Calculated properties

## Cl atom loss from gaseous GaCl(OH)2 to form Ga(OH)2
PBE0-D3(BJ)//ωB97X-D3(BJ) results
remark: not checked against measurements
BDE(0 K): 4.21 eV

## AuCu3-type YTl3 (space group Pm-3m), r2SCAN structure
LAK + Boltzmann transport with a constant relaxation time results
remark: the same calculation in r2SCAN missed its lab check on Hall coefficients for a constant mean free path; the mean Hall coefficient's sign depends on the scattering that is assumed
ordinary Hall coefficient for ω_cτ ≪ 1 at 295 K (R_H < 0 for electrons): -2.74 ×10⁻¹⁰ m³/C

## gaseous ZnCl2(CO)⁻, doublet, anion of: carbonyldichlorozinc
ωB97X-D3(BJ) results
Zn–Cl interatomic distance (central atom to ligand): 2.226 angstrom
R_Zn–C: 2.021 angstrom
C–Zn–Cl angle: 120 deg
angle between two Zn–Cl bonds: 119 deg

## wurtzite ZnO co-doped with Li (25% of cation sites) and B (25% of cation sites), stress-free, one quasi-random Zn24Li12B12O48 cell, single domain
HSE06 results
remark: the same calculation in r2SCAN+rVV10 missed its lab check
piezoelectric modulus d33: 10.1 pm/V
piezoelectric modulus d31: -4.9 pm/V
piezoelectric modulus d15: -6.7 pm/V
thin-film piezoelectric coefficient d33,f along c, substrate-clamped: 5.46 pm/V

## HfO2/SiO2 on Si(001) (model 2), Si atom (bonded to 1 H at 1.49 Å, 1 O at 1.64 Å and 2 Si at 2.33 Å; 0.5 Å into the Si from the Si/SiO2 interface at the channel's lower face) in a stack
r²SCAN ΔSCF on HSE06 geometries results
remark: atoms' shifts narrowly missed their lab check; one small model of the interface; the frozen core made Si's shifts 12% too large in test molecules
Si 2p CLS vs. mean BE inside the Si: 1.00 eV

## Zn(C2H5)(acac) adsorbed on the Ru(0001) surface, acac: acetylacetonate
detailed balance with unit sticking on r²SCAN+rVV10//rev-vdW-DF2 results
remark: the same calculation in rev-vdW-DF2 missed its lab check on binding energies
log10 k_des(200 °C) in s⁻¹: -15.1
log10 k_des(300 °C) in s⁻¹: -9.0
log10 k_des(400 °C) in s⁻¹: -4.7

## methylated amorphous SiO2 (a model of SiOCH), with 2.8 Si-CH3 and 1.4 OH per nm², reaction C4H12NSi* + H2 → C4H13NSi + H* at a full inhibitor layer of bis(dimethylamino)dimethylsilane (bound by SiMe2(NMe2)2 + H* → SiC4H12N* + C2H7N; 0.7 per nm²), 1.45 nm² cell
r²SCAN+rVV10 results
remark: one patch of a glass that a learned potential made; the slab may have a lower form
product-state length of the newly formed H–O bond: 0.96 angstrom

## clean AlAs(110), reaction Ga(CH3)3(g) → Ga(CH3)2* + CH3* (dissociative adsorption; Ga(CH3)2 goes to the As atom and CH3 to the Al atom) at two bonded surface atoms (bare Al and bare As), 1.36 nm² cell
r²SCAN+rVV10 results
bond distance of the new Ga-As bond in the product state: 2.42 angstrom
bond distance of the new C-Al bond in the product state: 1.96 angstrom